Simulation summary

formula	space group	system	theory	remark	surface energy γ [J/m2]
Nb12MnBi3O36	P1, no. 1	(10-2) facet	r2SCAN meta-GGA	-	0.66
Al2NiGd	Cmcm, no. 63	(021) facet	r2SCAN meta-GGA	-	1.53
ThFe4Al8	I4/mmm	(101) surface	r2SCAN meta-GGA	-	1.77
MgZn15Be16Te32	I-4m2	(101) surface	r2SCAN meta-GGA	may be polar	0.65
kagome Fe3Sn2	R-3m	(0001) surface	r2SCAN meta-GGA	-	0.94
VAl7Si8O28	P1, no. 1	(10-1) facet	r2SCAN meta-GGA	may be polar	1.11
SnKAs	P63mc, no. 186	(0001) facet	r2SCAN+rVV10	-	0.53
Y3Si5	Fdd2, no. 43	(011) facet	r2SCAN meta-GGA	-	1.04
InLaSr	P63/mmc, no. 194	(11-24) facet	r2SCAN meta-GGA	-	0.74
CoUAs2	P4/nmm, no. 129	(101) facet	r2SCAN meta-GGA	-	1.22
BeSiAs2	Pna21	(100) surface	r2SCAN+rVV10	-	1.04
InB3O6	Ibam, no. 72	(011) facet	r2SCAN meta-GGA	-	0.38
Ta3Zr2Ge4	P21/c, no. 14	(100) facet	r2SCAN meta-GGA	-	1.69
PbSr2BaF8	R-3m, no. 166	(0001) facet	r2SCAN meta-GGA	-	0.39
Hg3InI4	Cmcm	(111) surface	r2SCAN+rVV10	-	0.20
barium bromate	C2/c, no. 15	(110) facet	r2SCAN meta-GGA	-	0.30
Ca5LaGeSbN2	Pmmm	(010) surface	r2SCAN meta-GGA	-	0.90
Hg2GeTe4	I-4	(001) surface	r2SCAN meta-GGA	-	0.21
strontium azide	Fddd, no. 70	(011) facet	r2SCAN meta-GGA	-	0.24
AuRh2Hf	P4/mmm, no. 123	(111) facet	r2SCAN meta-GGA	-	2.06
BeSnSb2	I-42d	(110) surface	r2SCAN+rVV10	-	0.81
Al16Pd7Ti6	Fm-3m, no. 225	(100) facet	r2SCAN+rVV10	-	1.99
W3Ta4Ti	Pmmm, no. 47	(011) facet	GGA-PBEsol	-	3.14
CrBi11F36	C2, no. 5	(10-1) facet	GGA-PBEsol	-	0.32